Formula  Case  Functional  Calculated band gap [eV]  experiment
B1 lithium fluoride  (001) slab, 22.0 Å film  PBE  7.08  bulk LiF (NaCl structure, Fm-3m): band gap = 13.6 eV